With PBEsol, we obtain for Fe3Ni4Si [I4/mmm] a magnetization M of 1.11 Bohr magnetons per atom.
With r²SCAN+rVV10, we obtain for H4MnAs3NS6 [R3] (under biaxial strain of +2.25% in the (0001) plane) a magnetization M of 0.33 Bohr magnetons per atom.
With HSEsol, we obtain for Co2Cu3 [R-3m] a magnetization M of 0.83 Bohr magnetons per atom.
With SCAN+rVV10, we obtain for RuPtPdCu [F-43m] (same cell size and shape as FePtPdCu) a magnetization M of 0.66 Bohr magnetons per atom.
With GAM, we obtain for Ni5Cu3 [Cmmm] a magnetization M of 0.33 Bohr magnetons per atom.
With HSE06, we obtain for HfZr2VN4 [C2] a magnetization M of 0.28 Bohr magnetons per atom.
With PBEsol+U, we obtain for NaMnAsO4 [I-4] (spins 120° spiral) a magnetization M of 0.00 Bohr magnetons per atom.
With r2SCAN, we obtain for Ba2Cu2CoO2Se2 [I4/mmm] a magnetization M of 0.30 Bohr magnetons per atom.
Calculations on VCd3 [Pm-3m] (ε_[110] = -1.5%, uniaxial) with PBEsol+SOC (remark: not the ground state) yield a magnetization M of 0.67 Bohr magnetons per atom.
With BLYP, we obtain for VFe [Imma] a magnetization M of 0.55 Bohr magnetons per atom. Experimentally, VFe (CuZn type, Pm-3m) has a saturation moment per atom of 0.49 μB (0 K, ordered state).
With LDA, we obtain for diiron nitride [P-31m] a magnetization M of 0.77 Bohr magnetons per atom. In the lab, Fe2N (ζ, Pbcn) shows a saturation moment per atom of 0.033 μB (0 K).
Calculations on Na2AuCoO4 [Pm] (under biaxial strain of +2% in the (100) plane) with r2SCAN yield a magnetization M of 0.00 Bohr magnetons per atom.
Calculations on Mo3Co3Ag [R3m] (at 8 GPa) with r2SCAN yield a magnetization M of 0.61 Bohr magnetons per atom.
With PBEsol, we obtain for CoPd4Zn [P4/mmm] (under 3 GPa) a magnetization M of 0.45 Bohr magnetons per atom.
Calculations on RuNi3 [Pm-3m] (on the lattice of RuPd3) with WC yield a magnetization M of 1.12 Bohr magnetons per atom.
Calculations on CaMoF6 [R-3m] with r2SCAN yield a magnetization M of 0.25 Bohr magnetons per atom.
With TM, we obtain for SrNi2O6 [P-31m] a magnetization M of 0.22 Bohr magnetons per atom.
Calculations on Co6PtPd [P4/mmm] (ε_[110] = +3.6%, uniaxial) with PBEsol+SOC yield a magnetization M of 1.39 Bohr magnetons per atom.
With AM05, we obtain for TaNi7 [I4/mmm] (same cell size and shape as TaPd7) a magnetization M of 0.18 Bohr magnetons per atom.
Calculations on Co7Ag [Fmm2] (under biaxial strain of +1% in the (001) plane) with PBEsol yield a magnetization M of 1.40 Bohr magnetons per atom.
With PBEsol, we obtain for SrVF6 [R-3m] (AFM, alternating (10-11) planes) a magnetization M of 0.00 Bohr magnetons per atom.
Calculations on Ni7Sn [P-6m2] with PBEsol+SOC yield a magnetization M of 0.28 Bohr magnetons per atom.
Calculations on CoCuAg [I4mm] (under 8 GPa) with r2SCAN yield a magnetization M of 0.60 Bohr magnetons per atom.
Calculations on CrPtF6 [P-31c] with HSE06 yield a magnetization M of 0.25 Bohr magnetons per atom.